SiO2(101) surface (α-cristobalite) bearing 4.9 OH/nm² as single silanols, reaction O-Ge(OMe)3* + Sb(SiMe3)3 → O-Ge(OMe)2(Sb(SiMe3)2)* + SiMe3(OMe) (ligand swap with a co-reactant; following O-H* + Ge(OMe)4 → O-Ge(OMe)3* + MeOH; the grafted Ge is bonded to one O of the surface), A = 1.63 nm² per surface cell by ωB97M-V//r2SCAN+rVV10 (remark: not checked against measurements) -> reactant adsorption energy (negative if bound) -0.83 eV, overall reaction energy, from separated reactants to separated products -1.45 eV, best-site reaction energy including product desorption, from separated reactants to separated products (best of the sites found) -1.63 eV, reaction energy ΔE, separated reactants → adsorbed products (before desorption) -1.87 eV, desorption energy of the volatile product 0.42 eV